The (110) face of tetragonal intermetallic NbRu₂Fe in P4/mmm, tetragonal (4.4 Å film) was studied in HSE06 (remark: doubtful), where its work function equals 4.4 eV.